Simulation summary

Crystal  Case  Theory  Remark  Result
HCl-induced Nb–N bond rupture in the oxidized niobium nitride surface model NbO(OH)₂-NHNbO(OH)₂ under aqueous conditions  3 further explicit waters, etchant at 1 mol/L, its parts already together, a path on which the metal first binds the new group  ωB97M-V/C-PCM//B3LYP-D4  this method missed its lab check; no saddle was found, so a constrained structure stands in for it; includes the metal's uptake of water; the metal may hold too few waters; forms with a further bridge, which can be much lower, were left out  Gibbs free energy of TS2 (Nb–N bond cleavage) relative to the separated reactants at 25 °C -78.4 kJ/mol
H₃PO₄-promoted hydrolytic cleavage of the Si–N bond of Si(OSiH₃)₂(OH)-NHSiH₃ (a cluster representing silicon oxynitride) in water  3 further explicit waters, etchant at 1 mol/L, associative path  ωB97M-V/C-PCM//B3LYP-D4  this method missed its lab check; in ωB97M-V/SMD it lies below a neighboring minimum, so is no barrier from that side  Gibbs free energy of the second transition state (H transfer) relative to the separated reactants at 25 °C 35.5 kJ/mol; Gibbs energy ΔG of the Si–N bond-breaking transition state TS3 at 25 °C referenced to infinitely separated reactants 36.7 kJ/mol
aqueous-phase silicon–nitrogen bond hydrolysis assisted by HF in silicon nitride modeled as the Si(NH₂)₃-NHSiH₃ cluster  3 further explicit waters, etchant at 1 mol/L, associative path  ωB97M-V/SMD//B3LYP-D4  this method missed its lab check; in ωB97M-V/SMD it lies below a neighboring minimum, so is no barrier from that side  Gibbs free energy of TS2 (2 H transfers) relative to the separated reactants at 25 °C 15.3 kJ/mol
the aqueous cleavage of the Si-Sn bond of SiH3-SnH3 (a cluster model of SiGeSn) by F⁻  3 further explicit waters, etchant at 1 mol/L, associative path  PBE0-D3(BJ)/SMD//B3LYP-D4  this method missed its lab check; no saddle was found, so a constrained structure stands in for it  Gibbs free energy of TS2 (Si–Sn bond cleavage) relative to the separated reactants at 25 °C 48.3 kJ/mol; free energy of the Si–O bond-forming transition state TS3 relative to the isolated reactants at 25 °C 39.7 kJ/mol